Computed values

Formula  Symmetry  System  Method  Result
Ge3Mo5  I4/mcm  (001) biaxial strain, ε_∥ = +1.6%, ε_⊥ = 0  PBE  mean nearest-neighbour distance 2.601 Å; shortest Ge nearest-neighbour distance 2.497 Å; longest center-to-vertex distance in the Ge coordination polyhedron 2.843 Å
Ti2PbC  P63/mmc  +1.5% biaxial strain in the (0001) plane, other dimensions held  PBEsol  mean nearest-neighbour distance 2.370 Å; shortest Pb nearest-neighbour distance 3.031 Å; longest center-to-vertex distance in the Pb coordination polyhedron 3.234 Å
zinc-blende CdSe  F-43m  (001) biaxial strain, ε_∥ = +2%, ε_⊥ = 0  PBEsol  mean nearest-neighbour distance 2.672 Å; shortest Se nearest-neighbour distance 2.672 Å; longest center-to-vertex distance in the Se coordination polyhedron 2.672 Å
GdGe2Y  Amm2  (100) biaxial strain, ε_∥ = +1%, ε_⊥ = 0  PBEsol  mean nearest-neighbour distance 2.818 Å; shortest Gd nearest-neighbour distance 2.976 Å; longest center-to-vertex distance in the Gd coordination polyhedron 3.228 Å
InN7Sc6  R-3m  (0001) biaxial strain, ε_∥ = +2%, ε_⊥ = 0  PBEsol  mean nearest-neighbour distance 2.272 Å; shortest In nearest-neighbour distance 2.328 Å; longest center-to-vertex distance in the In coordination polyhedron 2.328 Å
FeNi3  Pmmm  constrained to the PdNi3 lattice  PBE  mean nearest-neighbour distance 2.556 Å; average distance from the Fe site to its 12 nearest neighbors 2.584 Å
CuGaInO4  R3m  under uniaxial strain of +1.5% in the [11-20] direction, other dimensions fixed  PBE  mean nearest-neighbour distance 2.003 Å; shortest Cu nearest-neighbour distance 1.998 Å; longest center-to-vertex distance in the Cu coordination polyhedron 2.153 Å
MoN6W5  P3m1  +2.25% shear, axes [0001] and [1-100]  PBEsol  mean nearest-neighbour distance 1.986 Å; shortest N nearest-neighbour distance 1.974 Å; longest center-to-vertex distance in the N coordination polyhedron 2.078 Å
PtS4Sn  P-3m1  constrained to the SnPtSe4 lattice  PBE+D3(BJ)  mean nearest-neighbour distance 2.544 Å; average distance from the S site to its 3 nearest neighbors 2.544 Å
InGa5P6  Cm  +3% biaxial strain in the (001) plane, other dimensions held  PBE  mean nearest-neighbour distance 2.437 Å; shortest P nearest-neighbour distance 2.390 Å; longest center-to-vertex distance in the P coordination polyhedron 2.596 Å
FePd6Pt  P4/mmm  constrained to the FePtNi6 lattice  PBEsol  mean nearest-neighbour distance 2.472 Å; average distance from the Pd site to its 12 nearest neighbors 2.507 Å
PbSi11  P3m1  constrained to the GeSi11 lattice  PBEsol  mean nearest-neighbour distance 2.328 Å; average distance from the Pb site to its 4 nearest neighbors 2.542 Å
InNaO2  R-3m  under uniaxial strain of +2% in the [11-20] direction, other dimensions fixed  PBEsol  mean nearest-neighbour distance 2.265 Å; shortest In nearest-neighbour distance 2.206 Å; longest center-to-vertex distance in the In coordination polyhedron 2.228 Å
CoHf2Ni3Si4  C222  (001) biaxial strain, ε_∥ = +1.5%, ε_⊥ = 0  PBE  mean nearest-neighbour distance 2.400 Å; shortest Ni nearest-neighbour distance 2.282 Å; longest center-to-vertex distance in the Ni coordination polyhedron 2.293 Å
As2Cd2Eu  P-3m1  constrained to the BaCd2As2 lattice  PBEsol  mean nearest-neighbour distance 2.844 Å; average distance from the Eu site to its 6 nearest neighbors 3.208 Å
SSe3Zr2  -  sheet  PBE  mean nearest-neighbour distance 2.646 Å; vertical distance between the top and bottom atoms 3.209 Å; lattice parameter along the a axis 7.523 Å; average distance from the Zr site to its 6 nearest neighbors 2.669 Å
Sn4GeSeTe4  R3m  +2.4% biaxial strain in the (0001) plane, other dimensions held  PBEsol  mean nearest-neighbour distance 3.015 Å; shortest Ge nearest-neighbour distance 2.944 Å; longest center-to-vertex distance in the Ge coordination polyhedron 3.060 Å
theta-Al2O3  -  +4.5% shear, axes [010] and [100]  LDA  mean nearest-neighbour distance 1.782 Å; shortest O nearest-neighbour distance 1.752 Å; longest center-to-vertex distance in the O coordination polyhedron 2.000 Å
MoSnS2Te2  -  sheet  PBEsol  mean nearest-neighbour distance 2.533 Å; vertical distance between the top and bottom atoms 3.462 Å; lattice parameter along the a axis 3.380 Å; lattice constant b 6.699 Å; average distance from the Sn site to its 3 nearest neighbors 2.621 Å
In2Ni3Pd  P-6m2  (0001) biaxial strain, ε_∥ = -1.5%, ε_⊥ = 0  PBEsol  mean nearest-neighbour distance 2.505 Å; shortest In nearest-neighbour distance 2.484 Å; longest center-to-vertex distance in the In coordination polyhedron 2.869 Å
InSb  P6_3mc  constrained to the GaSb lattice  PBE  mean nearest-neighbour distance 2.688 Å; average distance from the In site to its 4 nearest neighbors 2.689 Å
BiSbSnTe4  -  sheet, biaxial strain ε_∥ = -1.5%  PBEsol  mean nearest-neighbour distance 3.045 Å; vertical distance between the top and bottom atoms 11.27 Å; shortest Bi nearest-neighbour distance 3.023 Å; longest center-to-vertex distance in the Bi coordination polyhedron 3.228 Å
Re2SSe3  -  sheet, constrained to the Ta2Se3S lattice  PBE  mean nearest-neighbour distance 2.471 Å; vertical distance between the top and bottom atoms 3.295 Å; average distance from the Re site to its 6 nearest neighbors 2.536 Å
CoNi3Si4  R3  (0001) biaxial strain, ε_∥ = -1.5%, ε_⊥ = 0  PBEsol  mean nearest-neighbour distance 2.309 Å; shortest Ni nearest-neighbour distance 2.312 Å; longest center-to-vertex distance in the Ni coordination polyhedron 2.730 Å
PtS2  -  sheet  PBEsol  mean nearest-neighbour distance 2.378 Å; vertical distance between the top and bottom atoms 2.442 Å; lattice parameter along the a axis 3.534 Å; average distance from the S site to its 3 nearest neighbors 2.378 Å
GeSi9  I-4m2  under uniaxial strain of +1.6% in the [100] direction, other dimensions fixed  PBEsol  mean nearest-neighbour distance 2.367 Å; shortest Ge nearest-neighbour distance 2.394 Å; longest center-to-vertex distance in the Ge coordination polyhedron 2.405 Å
InSbSeTe2  Cm  constrained to the BiSbSeTe2 lattice  PBEsol  mean nearest-neighbour distance 2.875 Å; average distance from the In site to its 6 nearest neighbors 2.964 Å
Se4TiZr  -  sheet, biaxial strain ε_∥ = -0.5%  PBEsol  mean nearest-neighbour distance 2.572 Å; vertical distance between the top and bottom atoms 3.198 Å; shortest Ti nearest-neighbour distance 2.556 Å; longest center-to-vertex distance in the Ti coordination polyhedron 2.557 Å
Ba3HfO9Sn2  Pmmm  constrained to the Ba3HfTi2O9 lattice  PBE  mean nearest-neighbour distance 2.208 Å; average distance from the Sn site to its 5 nearest neighbors 2.042 Å
AlCsH4  I-4m2  constrained to the RbAlH4 lattice  PBE  mean nearest-neighbour distance 1.858 Å; average distance from the Cs site to its 8 nearest neighbors 3.085 Å
HfSiC2  Cm  +6.75% shear strain between [010] and [100]  PBEsol  mean nearest-neighbour distance 1.956 Å; shortest Hf nearest-neighbour distance 2.103 Å; longest center-to-vertex distance in the Hf coordination polyhedron 2.219 Å
gamma′-Co4N  -  +2.25% shear, axes [001] and [110]  PBE  mean nearest-neighbour distance 2.016 Å; shortest N nearest-neighbour distance 1.866 Å; longest center-to-vertex distance in the N coordination polyhedron 1.866 Å